EtSH adsorbed on Mo(110), with half a layer of O in threefold hollows (2×1), coverage 0.89 per nm², intact by vdW-DF2 (remark: at best metastable, as a reacted form is lower in r2SCAN+rVV10) → closest bonding distance of adsorbate S to surface Mo 2.76 angstrom
hexagonal La2O3 (P-3m1), Ta on La's site by DD-RSH-CAM → nearest-neighbor Ta-O distance (charge state +2) 2.02 angstrom, Ta displacement from the ideal lattice site, charge state +2 0.24 angstrom, nearest-neighbor Ta-O distance (charge state 0) 1.93 angstrom, Ta displacement from the ideal lattice site, charge state 0 0.87 angstrom, nearest-neighbor Ta-O distance (charge state -2) 1.92 angstrom, Ta displacement from the ideal lattice site, charge state -2 0.47 angstrom
HF(aq) + In(OH)2(OGa(OH)2(H2O))(H2O)(aq) → Ga(OH)3(H2O)(aq) + InF(OH)2(H2O)(aq), undissociated molecules at 1 mol/L in pure water, no explicit solvent by DLPNO-CCSD(T)/CBS//B3LYP-D4 plus ωB97M-V/SMD solvation (remark: checked against only a few measurements; the continuum hydrates HF too weakly) → ΔrG(25 °C) -8.9 kJ mol⁻¹
COOH* → CO* + OH* on the Si-terminated (10-11) surface of hexagonal MoSi2 by harmonic transition-state theory on r2SCAN+rVV10//rev-vdW-DF2 (remark: the same calculation in rev-vdW-DF2 missed its lab check on barriers; the surface itself rearranges) → log10(kf/s⁻¹) at 200 °C 2.8, log10(kf/s⁻¹) at 300 °C 4.7, log10(kf/s⁻¹) at 400 °C 5.9
SiH3-covered Si-terminated C54-TiSi2(111), 1.36 nm² cell by rev-vdW-DF2 (remark: the surface itself rearranges; at best metastable in rev-vdW-DF2) → work function at an adsorbate density of 8.8 nm⁻² 4.68 eV, mean atoms-in-molecules (Bader) net charge per adsorbate at 8.8 per square nanometre -0.17 e
hydroxylated bixbyite In2O3(111), with 3.4 bridging OH per nm², after replacing 0.6 OH per nm² by Cl, 1.78 nm² cell by RPBE//r2SCAN+rVV10 → vacuum-level shift ΔE_vac from the unmodified surface, with the slab-interior potential as reference 0.35 eV
bare Ru(0001) slab, 1.01 nm² cell by r2SCAN+rVV10 → electron work function 5.15 eV
NiCl2(10-14) with an extra NiCl2 formula unit, reaction Ni* + 2 Cl* + NH3(g) → NiCl2(NH3)(g) at the added Ni atom (originally bonded to 4 Cl), 1.44 nm² cell by r2SCAN+rVV10 (remark: not checked against measurements) → overall reaction energy per removed atom 0.16 eV
a 5-atom Cu cluster on hydroxylated monoclinic HfO2(-111), with 2.3 terminal OH and 2.3 bridging OH per nm², lowest flat-lying form by r2SCAN+rVV10 (remark: the flat form isn't level) → smallest Cu-Cu separation within the cluster 2.27 angstrom, minimum distance to surface O atoms 1.95 angstrom, Bader net charge on the supported cluster (positive = electron-deficient) 0.22 e, Hirshfeld-partitioned net spin moment on the supported cluster 0.7 Bohr magnetons, adhesion energy of the cluster to the support, without cluster relaxation energy (positive = attractive) 4.37 eV
Pt(MeCp)Me3 adsorbed on Si(110), with one H on each top Si atom, coverage 0.80 per nm², intact by HSE06-D3//r2SCAN+rVV10 (remark: not checked against measurements) → energy of adsorption, negative when adsorption is favorable -0.61 eV
bare W(110) versus amorphous SiO2 with 4.1 OH per nm², initial uptake of isopropoxodimethylaluminium after the inhibitor acetic acid (100 Pa; a full layer wherever it stays), precursor at 10 Pa by transition-state theory on optB88-vdW//r2SCAN+rVV10 (no better than guessing on published processes) (remark: r2SCAN+rVV10 missed its lab check on sticking probabilities; first steps on ideal surfaces, not a film's selectivity; one patch of a glass that a learned potential made; the limits are for a further step that takes 1 s or no time; the reference surface relaxed to a lower form; the slab has a lower form; this approach missed its lab check on selectivity; uptake on SiO2 may be too low; uptake on W(110) is rough) → lower bound on log10(r_uptake on W(110) / r_uptake on SiO2) at 150 °C -24.1, upper limit of log10(R_W(110)/R_SiO2) for uptake at 150 °C 1.3
dissociative attachment of a free electron to HNO (gas phase, products NH⁻ and O) by ωB97M-V//ωB97X-D3(BJ) (remark: not checked against measurements) → thermochemical reaction threshold ΔE(0 K) 4.78 eV